Computed values

Sr2ZrSnSi2O10 [P-1, triclinic] by HSE06 hybrid DFT → calculated smallest direct gap 6.03 eV, mass density 4.71 g cm⁻³, decomposition energy ΔEd (compound minus competing phases) 14 meV/atom
LaAgTe2 [P21/c] by HSE06 hybrid DFT → calculated smallest direct gap 1.27 eV, calculated band gap with SOC 1.04 eV
Rb2BiNbO6 [P4mm] by HSE06 hybrid DFT → calculated smallest direct gap 1.56 eV, calculated band gap with SOC 0.83 eV
CaHgO2 [R-3m, rhombohedral] by HSE06 hybrid DFT → calculated smallest direct gap 4.31 eV, calculated band gap with SOC 3.79 eV, mass density 6.48 g cm⁻³, decomposition energy ΔEd (compound minus competing phases) -129 meV/atom
RbMo3O9 [C2, monoclinic] by HSE06 hybrid DFT → calculated smallest direct gap 2.50 eV, calculated band gap with SOC 2.47 eV, mass density 3.35 g cm⁻³, decomposition energy ΔEd (compound minus competing phases) 69 meV/atom
wolframite-type ScTaO4 by HSE06 hybrid DFT → calculated smallest direct gap 5.83 eV, calculated band gap with SOC 5.82 eV
Rb2GdScO4 [P2/c, monoclinic] by HSE06 hybrid DFT → calculated smallest direct gap 4.80 eV, calculated band gap with SOC 4.75 eV, mass density 5.61 g cm⁻³, decomposition energy ΔEd (compound minus competing phases) 30 meV/atom
Cs3VTe4 [Pnma, orthorhombic] by HSE06 hybrid DFT → calculated smallest direct gap 1.73 eV